[optB88-vdW//PBE0-D3(BJ)] gas-phase reaction SiH3OCH(CH3)2 → SiHOCH(CH3)2 + H2 (remark: not checked against measurements): enthalpy change for the reaction at 298 K = 159.6 kJ mol⁻¹
[r²SCAN] bixbyite In2O3, P_O center, spin state with total moment 1 μB for defect charge +2 and 0 μB for defect charge +1 (remark: it has rearranged away from the named sites; one charge is never the lowest (negative U); such energies were too low in their lab check): optical ionization energy (vertical) for electron detrapping from charge +1 = 1.45 eV
[HSE] N vacancy near the interface of a Si3N4 layer on the polar faces of GaN, 6.0 Å into GaN from interface 2, N-face GaN (000-1) / Si3N4, 4-fold Ga coordination (remark: one site in one model; this method missed its lab check): vertical transition level relative to the valence band maximum of GaN, q = +1 → 0 = 3.69 eV, structural relaxation energy after vertical charging, q = +1 to q = 0 = 0.61 eV, vertical transition level relative to the valence band maximum of GaN, q = 0 → +1 = 2.25 eV, structural relaxation energy after vertical charging, q = 0 to q = +1 = 0.83 eV, ΔQ (+1/0) = 3.3 amu^½ Å
[TASK on r2SCAN geometries] heavily phosphorus-doped 4H-SiC (P6_3mc) with 0.781% silicon-site substitution (3.8×10²⁰ cm⁻³), charge-neutral periodic doping, quasicubic site bonded to 4 carbon atoms, cell fixed to the undoped r2SCAN lattice, dopant site symmetry 3m, no spin-orbit interaction (remark: not checked against measurements; another form is close in energy, and other methods may prefer it): EF − EC = 0.242 eV
[r²SCAN] zinc-blende SiC, C_Si center, most stable geometry for each charge state (remark: not checked against measurements): relaxation volume ΔV_rel of the 0 charge state = -9.7 Å³, slope of the defect formation energy versus biaxial strain in the (001) plane (tensile positive) for charge state 0 = 185 meV/%, dE_f/dε (uniaxial stress ∥ [110], tensile ε > 0, q = 0) = 98 meV/%
[HSE06 on r2SCAN geometries] amorphous In-Ga-Zn oxide (In:Ga:Zn = 10:1:1), In atom (bonded to 4 O and 1 H; to 4 O without the defect; 1.97 Å from the defect) at an O vacancy holding two H (charge +2; as one H on metal and a hydroxyl; the missing O was bonded to 3 In and 1 Zn; nearest metals In at 1.9 Å, In at 2.3 Å, Zn at 2.6 Å, In at 2.8 Å and In at 3.4 Å) (remark: such values missed their lab check, which had only other elements; a learned potential made the glass): ¹¹⁵In quadrupolar coupling constant C_Q = -318 MHz
[harmonic transition-state theory on RPBE//rev-vdW-DF2] ring-opening reaction of cyclo[C(CH3)(NCH3)N(CH3)SiH]* to adsorbed SiHC(CH3)(NCH3)2 over Ir(111) (remark: a bond is so stretched that an adsorbate may be little more than its pieces; only an estimate, as no saddle converged; a reactant or product has no intact minimum; further bonds break past the saddle): log10 of the rate constant of the forward reaction in s⁻¹ at 200 °C = -3.4, log10 of the rate constant of the forward reaction in s⁻¹ at 300 °C = -0.8, log10 of the rate constant of the forward reaction in s⁻¹ at 400 °C = 1.0
[r2SCAN+rVV10] Al(111) with 0.9 Br/nm² on the terrace, etch step *AlBr + *Br → AlBr2(g) (the Al is an adatom, and takes Br from the terrace), 1.10 nm² surface cell (remark: not checked against measurements; the saddle may be that of another motion): activation energy = 0.05 eV, barrier for the reverse step, starting from the adsorbed products = 0.36 eV
[r²SCAN] Al3Sc (space group Pm-3m), Ag_Al center, chemical potentials bounded by the elemental phases or spontaneous vacancy formation, competing compounds not considered (remark: not checked against measurements): solution energy of Ag under Al-rich conditions, relative to bulk Ag = 0.15 eV, solution energy of Ag under Sc-rich conditions, relative to bulk Ag = -0.51 eV
[GGA-PBEsol] polar orthorhombic (Pca21) Hf0.5Zr0.5O2 with Ge on 3.12% of the cation sites and uncompensated vacancies on 3.12% of the O sites, stress-free, one quasi-random Zr16Hf15GeO62 cell (remark: not checked against measurements): lattice parameter a = 5.249 angstrom, unit-cell edge b = 5.028 angstrom, unit-cell dimension along the c axis = 5.067 angstrom
[r2SCAN+rVV10] H/Si0.5Ge0.5(100)-(2×1) with two H per dimer (one on each atom), loss peak (mostly the Ge-H stretch of GeH bonded to Ge and two Si) in the infrared difference spectrum (after less before, reacting groups only, field normal to the surface, 20 cm-1 line width) of the step Si-H* + Hf(NMe2)4 → Si-Hf(NMe2)3* + HNMe2, cell area 1.2 nm² (remark: one random arrangement of the alloy; the product may have lower forms): harmonic vibrational wavenumber ν̃ = 2066 cm^-1
[GGA-PBEsol] Ti72Si18N10 (amorphous), quenched from the melt (remark: a learned potential made the glass): volumetric mass density = 4.60 g/cm³